[r2SCAN+U] Mg3Ti3O8 (space group C2/m, no. 12): shear modulus = 73 GPa, Young's modulus = 189 GPa
[r2SCAN meta-GGA] Mg3IrO6 (space group R-3): shear modulus = 82 GPa, Young's modulus = 209 GPa
[r2SCAN meta-GGA] Co2NiZnGa2 (space group P-3m1, no. 164): shear modulus = 82 GPa, Young's modulus = 211 GPa
[r2SCAN meta-GGA] Ti2Al4C5 (space group R-3m, no. 166): shear modulus = 132 GPa, Young's modulus = 324 GPa